DFT results

formula, symmetry, method, volume [Å³/atom]
Sn5CdS6, C2/m, PET-OMAD-S (machine-learned potential), 23
Ag2HOCl, P4mm, r²SCAN+D3(BJ), 15
BaSr2Hf3O9, P4/mmm, r2SCAN meta-GGA, 14
Zr3Mo, Cmmm, DFT (PBEsol), 20